{"formula": "monoclinic InGaZnO4", "sg": "P2/m, monoclinic", "case": "Se on the O site (Se_O), Ga and Zn ordered in rows, charge +3, spin 1/2, on the O site with 1 Ga and 3 In at a mean 2.15 Å, about C1 symmetry, nucleus: Zn with 4 O at 1.94 to 2.15 Å, 2.92 Å from the atom with the most spin", "xc": "DD-PBE0 on HSE06 geometries", "remark": "this charge is never the stable one", "quadrupole coupling constant of ⁶⁷Zn [MHz]": 33.5, "net unpaired spin inside the atomic Voronoi polyhedron [electrons]": 0.000}
{"formula": "wurtzite ZnO", "case": "vacancy–Li complex (V_Zn–Li_Zn), charge -2, spin 1/2, about C1 symmetry, nucleus: Zn with 4 O at 1.93 to 1.99 Å, 3.48 Å from the atom with the most spin", "xc": "r2SCAN on HSE06 geometries", "quadrupole coupling constant of ⁶⁷Zn [MHz]": -8.99, "net unpaired spin inside the atomic Voronoi polyhedron [electrons]": -0.001}
{"formula": "diamond cubic Si", "sg": "Fd-3m", "case": "Zn on Si's site, charge 0, spin 1, about C3v symmetry, nucleus: Zn with 4 Si at 2.34 to 2.45 Å, part of the defect and with the most spin", "xc": "r2SCAN on HSE06 geometries", "remark": "the ground state is unsure; sensitive to the k-mesh; rough, as it's sensitive to the k-mesh", "quadrupole coupling constant of ⁶⁷Zn [MHz]": -27.4}
{"formula": "β-Ga2O3", "sg": "C2/m, monoclinic", "case": "Zn on the Ga site (Zn_Ga), charge +1, spin 1, on the Ga site with 4 O at a mean 1.84 Å, about Cs symmetry, nucleus: Zn with 4 O at 1.85 to 2.01 Å, part of the defect, 2.01 Å from the atom with the most spin", "xc": "r2SCAN on HSE06 geometries", "quadrupole coupling constant of ⁶⁷Zn [MHz]": -28.4, "net unpaired spin inside the atomic Voronoi polyhedron [electrons]": 0.020}
{"formula": "α-Al2O3", "sg": "R-3c", "case": "Zn on Al's site, charge +1, spin 1, about C3 symmetry, nucleus: Zn with 6 O at 1.93 to 2.08 Å, part of the defect, 2.08 Å from the atom with the most spin", "xc": "HSE", "quadrupole coupling constant of ⁶⁷Zn [MHz]": 8.84, "asymmetry parameter of the electric-field-gradient (EFG) tensor": 0.00, "net unpaired spin inside the atomic Voronoi polyhedron [electrons]": 0.170, "PAW-sphere s spin population of the atom [electrons]": -0.032, "p-projected spin magnetization within the atom's PAW sphere [electrons]": -0.039, "d-orbital spin population in the atom's PAW sphere [electrons]": 0.242}